DFT results

gallium on the silicon site near the interface of a-SiO2 on a-InGaZnO4, 5.7 Å from interface 1 in a-SiO2, coordinated by 4 O | r²SCAN (remark: one site in one model; shallow levels aren't counted) | stable charge across the gap of amorphous InGaZnO4 -1 e